Computed values

Q: What does PBEsol ΔSCF on r²SCAN+rVV10 geometries give for a surface Si atom (bonded to 3 Si, and to Hf of the adsorbate; 0.2 Å above the adsorbate-free surface's top heavy atom) beside the adsorbed product of the step Si-H* + Hf(NEt2)4 → Si-Hf(NEt2)3* + HNEt2 on H/Si(100)-(2×1) (1 ML, one H per dimer atom) (areal coverage of 0.85 per square nanometer) (remark: its lab check passed, but had no case like this; the product may have lower forms)?
A: The binding energy Eb of the silicon 2p3/2 level with respect to the vacuum level of the surface without adsorbates (calibrated to one measured line) is 103.73 eV and the ΔBE(Si 2p3/2) vs. the substrate peak is -0.26 eV.

Q: What does r²SCAN ΔSCF on r²SCAN+rVV10 geometries give for a surface Si atom (bonded to 3 N, and to O of the adsorbate; 1.4 Å below the adsorbate-free surface's top heavy atom) beside reacted MeCHO (turned into C2H6NO (with NH2 from the slab, on Si)) on β-Si3N4(0001) with 6.0 NH2 and 6.0 NH per nm² (coverage 0.67 per nm²) (remark: its lab check passed, but had no case like this; other products may be lower)?
A: The binding energy Eb of the silicon 2p3/2 level with respect to the vacuum level of the surface without adsorbates (calibrated to one measured line) is 104.99 eV, the ΔBE(Si 2p3/2) vs. the substrate peak is 0.32 eV, the initial-state component of the Si 2p3/2 binding energy shift with respect to the substrate line is 0.10 eV and the ΔBE_final(Si 2p3/2) vs. substrate peak is 0.22 eV.

Q: What does PBEsol ΔSCF on r²SCAN+rVV10 geometries give for a surface Si atom (bonded to 3 Ge, and to N of the adsorbate; 0.4 Å below the adsorbate-free surface's top heavy atom) beside reacted SiMe2(NMe2)2 (split into C4H12NSi (on Ge and Si) and C2H6N (on Si)) on p(2×2) asymmetric-dimer phase of clean Si0.5Ge0.5(100) (areal coverage of 0.82 per square nanometer) (remark: its lab check passed, but had no case like this; one random arrangement of the alloy; other products may be lower)?
A: The binding energy Eb of the silicon 2p3/2 level with respect to the vacuum level of the surface without adsorbates (calibrated to one measured line) is 104.70 eV and the ΔBE(Si 2p3/2) vs. the substrate peak is 0.40 eV.

Q: What does RPBE ΔSCF on r²SCAN+rVV10 geometries give for a surface Si atom (bonded to 2 Co and 2 Si, and to N of the adsorbate; level with the adsorbate-free surface's top heavy atom; one of 2 alike) beside intact adsorbed NH on clean Si-Co-Si trilayer-terminated CoSi2(111) (areal coverage of 0.91 per square nanometer) (remark: its lab check passed, but had no case like this; a bond of the surface opens)?
A: The BE(Si 2p3/2) relative to the Fermi edge with single-line experimental calibration is 99.49 eV and the ΔBE(Si 2p3/2) vs. the substrate peak is 0.00 eV.